Computed values

r²SCAN predicts that gadolinium orthoferrite (GdFeO3) has a shear modulus of 85 GPa and a Young's modulus of 221 GPa.